Simulation summary

Q: What does PBEsol on r2SCAN geometries give for interstitial He at the inversion domain boundary of the type IDB* on (10-10) in ZnO in P63mc (charge 0) (remark: not checked against measurements)?
A: The segregation energy at the lowest-energy site in the fault (negative = bound) is -0.273 eV.

Q: What does r²SCAN give for an O atom (bonded to 3 In and 1 Ga at 1.98 to 2.25 Å) in amorphous InGaZnO4 generated with a cooling rate of 270 K/ps (quenched structure 5, no defects) (remark: such values missed their lab check; a learned potential made the glass; the sign means little, as η is near 1)?
A: The electric quadrupole coupling constant C_Q of the O-17 nucleus is 1.06 MHz and the asymmetry η_Q of the quadrupole coupling tensor is 0.97.

Q: What does PBE0-D3(BJ) on r2SCAN+rVV10 geometries give for one Kr atom in amorphous phase of ZrO2 (lowest-energy site in one cell, centered 2.2 Å from the nearest atom of the pristine glass, shortest contact Kr–O 2.64 Å) (remark: not checked against measurements; a learned potential made the glass)?
A: The incorporation energy E_inc (free-gas reference, negative means bound) is 1.71 eV.

Task: estimate the ωB97M-V//ωB97X-D3(BJ) result for ion-pair dissociation of gaseous BaCl into Ba⁺ and Cl⁻ by electron impact (remark: not checked against measurements).
Answer: thermochemical reaction threshold ΔE(0 K) 6.21 eV